Calculated properties

SnCl₄ on α-cristobalite SiO₂(101) with 2.4 trimethylsiloxy and 2.4 OH groups per nm², associative (non-dissociative) adsorption at 0.61 nm⁻² by r2SCAN+rVV10 (remark: distant slab atoms move, so it may depend on the cell's size; one of several forms of this termination) => shortest adsorbate–surface Sn–O distance 2.40 Å, closest H···Cl hydrogen-bonding contact, surface O-H as donor 2.50 Å, largest Δr(Sn–Cl) upon adsorption 0.043 Å